Calculated properties

Calculations on NiCuZn (I4mm) with PBEsol yield a magnetic moment per atom of 0.00 Bohr magnetons per atom.